Simulation summary

Within HSE06, a magnesium-site vacancy in ordered Mg0.5Cd0.5O in R3m is found to have a (-2/-1) double acceptor level above the valence band of 1.35 eV and a (-2/-1) double acceptor level below the conduction band of 0.82 eV.
Within r2SCAN with HSE06 band edges, a silicon-site vacancy in SiP2O7 in P6_3/m is found to have a (-4/-3) transition level above the valence band of 5.59 eV and a (-4/-3) transition level below the conduction band of 2.60 eV.
Within DD-RSH-CAM, carbon replacing oxygen in alpha-PbO2-type SnO2 (remark: further charges may be stable) is found to have a (+2/+4) transition level above the valence band of 3.05 eV, a (+2/+4) transition level below the conduction band of 1.27 eV, a (+1/+2) double donor level above the valence band of 3.18 eV, a (+1/+2) double donor level below the conduction band of 1.14 eV, a (0/+1) donor level above the valence band of 3.72 eV and a donor ionization energy (0/+1) of 0.59 eV.
A barium-site vacancy in BaTb2S4 in Pnma was studied in HSE06 (remark: 4f levels left out), where its (0/+2) transition level above the valence band equals 0.42 eV, its (0/+2) transition level below the conduction band equals 2.16 eV, its (-2/0) transition level above the valence band equals 0.73 eV and its (-2/0) transition level below the conduction band equals 1.85 eV.
An oxygen interstitial in Sr6ZrO8 in Fm-3m was studied in HSE06, where its (0/+1) donor level above the valence band equals 0.62 eV, its donor ionization energy (0/+1) equals 4.68 eV, its acceptor ionization energy (-1/0) equals 3.16 eV, its (-1/0) acceptor level below the conduction band equals 2.14 eV, its (-2/-1) double acceptor level above the valence band equals 3.52 eV and its (-2/-1) double acceptor level below the conduction band equals 1.78 eV.
Within r2SCAN with HSE06 band edges, hydrogen in an interstitial position in ordered Mg0.75Zn0.25O in P4/mmm (remark: further charges may be stable) is found to have a (-1/+1) transition level above the valence band of 3.77 eV and a (-1/+1) transition level below the conduction band of 0.76 eV.
Bromine replacing sulfur in AgPS in Pnma was studied in DD-RSH-CAM, where its (0/+1) donor level above the valence band equals 0.56 eV, its donor ionization energy (0/+1) equals 0.43 eV, its acceptor ionization energy (-1/0) equals 0.70 eV and its (-1/0) acceptor level below the conduction band equals 0.30 eV.
A sulfur antisite on the zinc site in HgZn2S3 in Fdd2 (site 8a at 0 0 1.0) was studied in HSE06 (remark: further charges may be stable), where its (+1/+2) double donor level above the valence band equals 0.34 eV, its (+1/+2) double donor level below the conduction band equals 1.77 eV, its (0/+1) donor level above the valence band equals 0.89 eV, its donor ionization energy (0/+1) equals 1.22 eV, its (-2/0) transition level above the valence band equals 1.69 eV and its (-2/0) transition level below the conduction band equals 0.41 eV.